monolayer arsenene contacted by 1T-TaS$_{2}$ was studied in r2SCAN+rVV10, where its unrelaxed interfacial cleavage energy equals 0.266 J m-2, its vertical distance between the monolayer and the surface equals 3.322 Å, its work function Φ of the contact equals 5.207 eV and its sheet-induced vacuum level shift equals -0.316 eV.

Within r2SCAN+rVV10, monolayer GaTe contacted by HfTe$_{2}$ is found to have an unrelaxed interfacial cleavage energy of 0.243 J m-2, a vertical distance between the monolayer and the surface of 3.607 Å, a work function Φ of the contact of 4.885 eV and a sheet-induced vacuum level shift of -0.108 eV.

Within r2SCAN+rVV10, monolayer SnSe$_{2}$ contacted by Ti$_{2}$CCl$_{2}$ is found to have an unrelaxed interfacial cleavage energy of 0.234 J m-2, a vertical distance between the monolayer and the surface of 3.424 Å, a work function Φ of the contact of 4.626 eV and a sheet-induced vacuum level shift of 0.627 eV.

monolayer WS$_{2}$ contacted by TaSe$_{2}$ was studied in r2SCAN+rVV10, where its unrelaxed interfacial cleavage energy equals 0.304 J m-2, its vertical distance between the monolayer and the surface equals 3.381 Å, its work function Φ of the contact equals 5.623 eV and its sheet-induced vacuum level shift equals -0.125 eV.